Relaxed structures from a DFT study of a free-standing 0.52 nm thick (100) film of Ni (Fm-3m); 3 atomic layers

They can include metastable forms, forms that only their symmetry keeps from distorting, and reference structures, such as a clean host or a free molecule. Many lattices were held, and may come from another functional.

A film (3 Ni atoms, net moment 2.1 μB), relaxed in PBEsol:
3
Lattice="2.4478 0 0 0 2.4478 0 0 0 18.5" pbc="T T F"
Ni 0 0 7.569
Ni 1.224 1.224 9.25
Ni 0 0 10.931
